First-principles data

We ran r²SCAN on NiPd<sub>2</sub>PtSi<sub>4</sub> (Pm, no. 6) and found that its cell volume per atom is 14 Å3/atom.